BLYP run on wurtzite GaN (P63mc) finished: ω_max(Γ) with LO-TO splitting = 677 1/cm; vs observed: zone-centre LO phonon 743 cm⁻¹ (wurtzite, E1)
PBE0 run on chalcopyrite CuGaS2 finished: ω_max(Γ) with LO-TO splitting = 399 1/cm
r2SCANh run on AlB2-type MgB2 (P6/mmm) (remark: the same as without the splitting, since it is a metal in r²SCANh) finished: ω_max(Γ) with LO-TO splitting = 729 1/cm
LAK run on hexagonal Be (P6_3/mmc) (remark: the same as without the splitting, since it has no polar mode) finished: ω_max(Γ) with LO-TO splitting = 723 1/cm
r2SCANh run on rhombohedral CdCl2 (R-3m) finished: ω_max(Γ) with LO-TO splitting = 236 1/cm
HSEsol run on V2AlC MAX phase (P63/mmc) (remark: the same as without the splitting, since it is a metal in HSEsol) finished: ω_max(Γ) with LO-TO splitting = 738 1/cm
vdW-DF2 run on cubic C (Fd-3m) (remark: the same as without the splitting, since it has no polar mode) finished: ω_max(Γ) with LO-TO splitting = 1259 1/cm; vs observed: zone-centre LO phonon 1332 cm⁻¹ (diamond)
HSE06+D3 run on ferroelectric SrBi2Nb2O9 finished: ω_max(Γ) with LO-TO splitting = 928 1/cm
BLYP run on ilmenite-type MnTiO3 finished: ω_max(Γ) with LO-TO splitting = 645 1/cm
BLYP run on cubic SrF2 finished: ω_max(Γ) with LO-TO splitting = 361 1/cm, longitudinal optical phonon frequency at the Γ point = 361 1/cm; vs observed: zone-centre LO phonon 391 cm⁻¹ (fluorite, F1u mode, infrared)
HSE06 run on rhombohedral Sb2Te3 (R-3m) finished: ω_max(Γ) with LO-TO splitting = 178 1/cm
r2SCAN+U run on alpha-Cr2O3 (remark: with HSE06's ε∞) finished: ω_max(Γ) with LO-TO splitting = 748 1/cm
PBEsol+U, on the crystal relaxed again in that, with a U of 2.8 eV on Cr run on ZnCr2O4 (Fd-3m) finished: ω_max(Γ) with LO-TO splitting = 686 1/cm
r2SCAN+rVV10, harmonic run on monoclinic KEuGeS4 (P2_1) (remark: the same as without the splitting, since it is a metal in r²SCAN+rVV10) finished: ω_max(Γ) with LO-TO splitting = 408 1/cm
r2SCAN+rVV10 run on rutile RuO2 (remark: the same as without the splitting, since it is a metal in r²SCAN+rVV10) finished: ω_max(Γ) with LO-TO splitting = 720 1/cm
HSEsol run on LiNiPO4 (Pnma) finished: ω_max(Γ) with LO-TO splitting = 1208 1/cm